{"compound": "calcium scandate (CaSc₂O₄)", "space_group": "Cmcm", "method": "PBE0, of the electrons alone, at long wavelengths", "optical birefringence": 0.056, "refractive index n": 1.974}